First-principles data

1. Immm Na2PtO2(011) on Pna21 ZnSiN2(100): r2SCAN+rVV10 with HSE06 band edges valence band step from the substrate to the film -0.205 eV, conduction band step from the substrate to the film -1.90 eV
2. cadmium tin phosphide (110)/CuBS2 (110) junction: r2SCAN+rVV10 ideal work of separation 0.449 J/m², shortest interatomic distance across the interface 2.18 angstrom, interface dipole -0.0112 eV
3. gallium antimonide (100)/strontium disulfide (001): r2SCAN+rVV10 with HSE06 band edges valence band step from the substrate to the film 0.620 eV, conduction band step from the substrate to the film -1.14 eV
4. trinickel diselenide (10-11) deposited on AgLaOS (102): r2SCAN+rVV10 with HSE06 band edges (remark: this method failed a lab check: a barrier's change between two metals on one substrate) n-type SBH 1.16 eV, p-type SBH 1.24 eV
5. Fm-3m Ar(100) on R-3m B6O(01-12): r2SCAN+rVV10 ideal work of separation 0.129 J/m², shortest interatomic distance across the interface 3.55 angstrom, interface dipole -0.100 eV
6. potassium trisulfide (010)/manganese sulfide (100) junction: r2SCAN+rVV10 ideal work of separation 0.601 J/m², shortest interatomic distance across the interface 2.68 angstrom, interface dipole -2.47 eV
7. titanium nitride (100)/cubic hafnium oxide (110) junction, fit 2: r2SCAN+rVV10 shortest interatomic distance across the interface 2.01 angstrom, interface dipole 0.363 eV
8. barium orthovanadate (0001)/silicon (111) junction: r2SCAN+rVV10 shortest interatomic distance across the interface 3.38 angstrom
9. hafnium disulfide (0001)/hexagonal silicon nitride (0001) junction: r2SCAN+rVV10 ideal work of separation 1.24 J/m², shortest interatomic distance across the interface 2.10 angstrom, interface dipole -0.411 eV
10. monoclinic hafnium oxide (11-1)/barium selenide (100) junction: r2SCAN+rVV10 ideal work of separation 0.639 J/m², shortest interatomic distance across the interface 2.65 angstrom, interface dipole 0.762 eV
11. In2Al4O9 (P-3c1): DFT-r2SCAN bulk elastic modulus 224 GPa
12. titanium trialuminide (101)/tin dioxide (101) junction: r2SCAN+rVV10 (remark: this method failed a lab check: work of separation) ideal work of separation 3.99 J/m²
13. GaSc4Te3 (P2/c): r2SCAN+rVV10 total magnetic moment per atom 0.00 μB per atom
14. Co2FeGa (111)/cadmium (0001) junction: r2SCAN+rVV10 ideal work of separation 2.55 J/m², shortest interatomic distance across the interface 2.61 angstrom, ΔΦ (film relative to the substrate) 0.330 eV
15. hexagonal niobium nitride (10-10)/iron diselenide (101) junction: r2SCAN+rVV10 shortest interatomic distance across the interface 2.86 angstrom, interface dipole 0.573 eV
16. Pm-3n W(110) on P-4m2 InGaAs2(100) [zincblende (110)]: r2SCAN+rVV10 shortest interatomic distance across the interface 2.52 angstrom, interface dipole -0.662 eV
17. cubic lead titanate (100)/silicon (100): r2SCAN+rVV10 with HSE06 band edges valence band step from the substrate to the film -2.00 eV, conduction band step from the substrate to the film -0.409 eV
18. Fm-3m Pt(111) on P63/mmc Mg(10-11), fit 3: r2SCAN+rVV10 ideal work of separation 3.97 J/m², shortest interatomic distance across the interface 2.52 angstrom, ΔΦ (film relative to the substrate) 1.97 eV
19. Cu(111) on AlF3(10−10) (rhombohedral trifluoride structure): r2SCAN+rVV10 with HSE06 band edges n-type SBH 2.82 eV
20. MoSi2-type Al2Os: an optimally tuned hybrid (PBE-based) tuned percentage of short-range HF exchange 13.5 %, spread of the Wannier function used for tuning 2.67 Å²
21. ScAuSn (110)/silver aluminum telluride (101) junction: r2SCAN+rVV10 ideal work of separation 1.20 J/m², shortest interatomic distance across the interface 2.69 angstrom, interface dipole -0.175 eV
22. 1L-GeS in contact with copper (110): r2SCAN+rVV10 (remark: the sheet didn't stay whole) ideal work of separation (unrelaxed) 2.44 J/m², equilibrium interlayer distance d_eq 1.47 angstrom, contact work function 4.46 eV, E_vac(with sheet) − E_vac(without sheet) -0.0763 eV
23. ruthenium aluminide (100)/cuprous ferrite (01-12) junction: r2SCAN+rVV10 (remark: this method failed a lab check: work of separation) ideal work of separation 2.75 J/m²
24. gold (100)/lead chlorofluoride (001) junction: r2SCAN+rVV10 shortest interatomic distance across the interface 2.80 angstrom, interface dipole 0.321 eV
25. rhombohedral gallium oxide (0001)/rhombohedral alumina (0001) junction: r2SCAN+rVV10 ideal work of separation 4.01 J/m², shortest interatomic distance across the interface 1.97 angstrom, interface dipole -0.302 eV
26. β-Ga2O3/β-Al0.75Ga1.25O3 on β-AlGaO3(010): a dielectric-dependent hybrid + SOC conduction band step from the first layer to the second layer 0.820 eV, computed band gap of the first layer 5.23 eV, computed band gap of the second layer 6.04 eV
27. scandium oxysulfide (0001)/Mg4Nb2O9 (0001) junction: r2SCAN+rVV10 ideal work of separation 0.721 J/m², shortest interatomic distance across the interface 2.03 angstrom, interface dipole 0.557 eV
28. Bi3Se4 (0001) deposited on GaO2H (100): r2SCAN+rVV10 with HSE06 band edges (remark: this method failed a lab check: a barrier's change between two metals on one substrate) n-type SBH 1.73 eV, p-type SBH 3.79 eV
29. P63/mmc Ti2AlN(0001) on P63mc BeO(10-10): r2SCAN+rVV10 with HSE06 band edges (remark: this method failed a lab check: a barrier's change between two metals on one substrate) n-type SBH 4.47 eV, p-type SBH 5.13 eV
30. Cu with Zn in solid solution (700 K): DFT-r2SCAN free energy of grain boundary segregation -0.138 eV, segregation energy at the most favourable site -0.183 eV, volume increase per atom of solute in solid solution 1.91 Å^3
31. strontium telluride (100)/trigonal silica (10-11) junction, fit 2: r2SCAN+rVV10 shortest interatomic distance across the interface 2.35 angstrom
32. Ge3Y5(0001) surface (P63/mcm): DFT-r2SCAN surface energy σ 1.19 J/m²